Formula & System & Theory & Remark & Infrared intensity (per cell, field normal to the surface) [km/mol] \\
\hline
α-cristobalite SiO2(101) with 4.9 single silanols per nm² & band of the bend of OH bonded to Hf and Si (mixed with the Si-O stretch of OH bonded to Si; one mode per cell) at the reacting site before the step O-Hf(OMe)3* → O-HfH(OMe)2* + H2C=O (earlier: Hf(OMe)4 monomer binds at O-H and loses OMe as MeOH), 1.6 nm² cell & DFT-PBEsol & not checked against measurements & 140 \\